TiMo8(010) slab [C2/m], 6.6 Å thick film
functional: MACE-MPA-0 (machine-learned potential)
γ_surf: 2.8 J/m^2

SrRuSb2(100) slab [P4/nmm], 10.9 Å thick film
functional: DFT-PBEsol
γ_surf: 1.1 J/m^2

NaAg2Cl3(100) slab [I4/mmm], 3.9 Å thick film
functional: r2SCAN+D4
γ_surf: 0.4 J/m^2

Nb5Bi [Cmmm], (100) surface, 6.9 Å film
functional: r2SCAN+SOC
remark: doubtful: it includes the strain energy of another functional's geometry
γ_surf: 1.9 J/m^2

HfNiGe2 [P4/nmm], (100) surface, 7.6 Å film
functional: HISS+SOC
remark: doubtful: it includes the strain energy of another functional's geometry
γ_surf: 1.8 J/m^2

Mg2InN(11-20) slab [R-3m], 9.6 Å thick film
functional: r2SCAN+D3(BJ)-ATM
γ_surf: 1.3 J/m^2

Zr5Fe4Rh(110) slab [P4/mmm], 4.5 Å thick film
functional: DFT-r2SCAN
γ_surf: 1.7 J/m^2

Co2PtNi3Al6(100) slab [P2/m], 12.2 Å thick film
functional: PET-OMat-S (machine-learned potential)
γ_surf: 1.7 J/m^2

Ta2PtPd4(100) slab [C2/m], 8.9 Å thick film
functional: PET-OMAD-S (machine-learned potential)
γ_surf: 2.3 J/m^2

Pt6Ni2Al [C2/m], (001) surface, 7.7 Å film
functional: DFT-HSE06
remark: doubtful: it includes the strain energy of another functional's geometry
γ_surf: 2.3 J/m^2

AlB2PAs2(100) slab [Imm2], 7.0 Å thick film
functional: DFT-PBEsol
γ_surf: 1.1 J/m^2

Ba3MoO6(010) slab [C2/m], 6.0 Å thick film
functional: PET-OMat-S (machine-learned potential)
γ_surf: 0.5 J/m^2